Simulation summary

Formula; Space group; System; Method; Remark; Result
As3N5; Imm2; biaxial ε∥ = -1.2%, (100) plane; SevenNet-0 (machine-learned potential); -; "E_strained − E_unstrained 1.450 meV atom⁻¹; mean in-plane stress (negative in compression) -1.641 GPa"
Ni-Cu-Al compound NiCuAl; Cm; uniaxial [001] strain of +1.2%; EAM (force field); doubtful: it relaxed to a cell whose proportions differ from the given one's by over 8%; "E_strained − E_unstrained 0.248 meV atom⁻¹; longitudinal stress in uniaxial tension (+) or compression (−) 0.469 GPa"
HgO; P3221; -0.75% biaxial strain in the (0001) plane; MACE-MPA-0+D3(BJ) (machine-learned potential); -; "E_strained − E_unstrained 0.377 meV atom⁻¹; mean in-plane stress (negative in compression) -0.486 GPa"
Zn3HgSe4 (zinc mercury selenide); Pm; -1.5% biaxial strain parallel to (010), zero out-of-plane strain; MACE-MPA-0+D3(BJ) (machine-learned potential); -; "E_strained − E_unstrained 5.056 meV atom⁻¹; mean in-plane stress (negative in compression) -2.300 GPa"